| crystal | case | method | remark | result |
|---|---|---|---|---|
| otherwise clean Si(001)-2×1, with its top three layers of Ge | reaction H* + H* → H2(g) (recombinative desorption) at neighbouring atoms of two dimers in one row (Ge-H and Ge-H), 2.36 nm² cell | transition-state theory on rev-vdW-DF2//r2SCAN+rVV10 | r2SCAN+rVV10 missed its lab check on barriers; a state with two lone dangling bonds may have a lower, spin-polarized form | log10 of the rate constant of crossing the barrier in s⁻¹ (400 °C) 5.6; log10 of the rate constant of crossing the barrier in s⁻¹ (600 °C) 7.6; log10 of the rate constant of crossing the barrier in s⁻¹ (800 °C) 8.8; log10 of the rate constant of crossing the barrier in s⁻¹ (1000 °C) 9.7 |
| hydroxylated monoclinic ZrO2(-111) surface with a bridging OH density of 4.5 nm⁻² | reaction O-Zr(NMe2)3* + O3 → O-Zr(NMe2)2(NMeCH2-OOOH)* (oxidant's insertion; following O-H* + Zr(NMe2)4 → O-Zr(NMe2)3* + HNMe2; the grafted Zr is bonded to two O of the surface), 1.33 nm² simulation cell | transition-state theory on r2SCAN+rVV10 | not checked against measurements; a higher saddle may lie on the way; a lower path may exist; an electron probably moves on adsorption; one determinant describes ozone poorly; the surface has already gained unpaired spins | log10 of the rate constant of crossing the barrier in s⁻¹ (from the adsorbed state, 100 °C) -3.0; log10 of the rate constant of crossing the barrier in s⁻¹ (from the adsorbed state, 200 °C) 0.6; log10 of the rate constant of crossing the barrier in s⁻¹ (from the adsorbed state, 300 °C) 2.9; log10 of the rate constant of crossing the barrier in s⁻¹ (from the adsorbed state, 400 °C) 4.6 |
| otherwise clean pseudomorphic Ge0.875Sn0.125(001)-2×1 on Ge (−1.9% in-plane strain) | reaction H* + H* → H2(g) (recombinative desorption) at neighbouring atoms of two dimers in one row (Ge-H and Ge-H), 2.56 nm² simulation cell | transition-state theory on rev-vdW-DF2//r2SCAN+rVV10 | r2SCAN+rVV10 missed its lab check on barriers; a state with two lone dangling bonds may have a lower, spin-polarized form; one random arrangement of the alloy | log10 of the rate constant of crossing the barrier in s⁻¹ (300 °C) 4.1; log10 of the rate constant of crossing the barrier in s⁻¹ (400 °C) 5.4; log10 of the rate constant of crossing the barrier in s⁻¹ (500 °C) 6.4 |
| clean a-InGaZnO4 slab | reaction NH3 → NH2* + H* (dissociative adsorption), computational cell spanning 1.16 nm^2 | transition-state theory on HSE06-D3(BJ)//r2SCAN+rVV10 | r2SCAN+rVV10 missed its lab check on barriers; one patch of a glass that a learned potential made | log10 of the rate constant of crossing the barrier in s⁻¹ (from the adsorbed state, 100 °C) 2.2; log10 of the rate constant of crossing the barrier in s⁻¹ (from the adsorbed state, 200 °C) 4.4; log10 of the rate constant of crossing the barrier in s⁻¹ (from the adsorbed state, 300 °C) 5.8; log10 of the rate constant of crossing the barrier in s⁻¹ (from the adsorbed state, 400 °C) 6.8 |